Simulation summary

r²SCAN-D4//ωB97X-D3(BJ) run on gaseous RhOI, name: iodooxorhodium (remark: not checked against measurements) finished: first vertical ionization energy = 8.99 eV, electron affinity (adiabatic) = 2.75 eV
LDA on r²SCAN+rVV10 geometries run on short-circuited TiC(001)/BaTiO3(001)/TiC(001) heterostructure with BaTiO3 in the tetragonal P4mm phase, 16 cation planes thick, ending in TiO2 below and BaO above, rock-salt TiC strained to fit the film, abrupt single-domain model (remark: not checked against measurements; the electrode is strained by up to 8.2%) finished: energy asymmetry between the polar states, E(Pup) − E(P_down) = 0.27 J m⁻²
transition-state theory on HSE06-D3(BJ)//r²SCAN+rVV10 run on H-terminated GaN(0001) apart from the reaction site, reaction CH3* + H* → CH4(g) (recombinative desorption) at two neighbouring top atoms (In-CH3 and Ga-H), H-covered to 0.75 monolayer, 1.05 nm² periodic surface cell (remark: r2SCAN+rVV10 missed its lab check on barriers) finished: log10(k/s⁻¹) at 700 °C = -0.9, log10(k/s⁻¹) at 900 °C = 1.5, log10(k/s⁻¹) at 1100 °C = 3.1
dielectric-dependent range-separated hybrid r²SCAN run on an adatom of H on free-standing monolayer GaS finished: charge state with the lowest formation energy at midgap EF = 1 e, most positive stable charge state = 1 e, minimum stable defect charge q_min = -1 e